Calculated properties

Si vacancy near the interface of a HfO2/SiO2 stack on Si(110), 4.4 Å into the Si from interface 1, the upper (110) face of Si against SiO2, at a site bonded to 4 Si
functional: r2SCAN meta-GGA
remark: one site in one model; a nearby site is lower; a lower state of another sort isn't counted; the same calculation in HSE06 missed its lab check
transition level above valence band of Si (0/-1): 0.41 eV
transition level above valence band of Si (-1/-2): 0.72 eV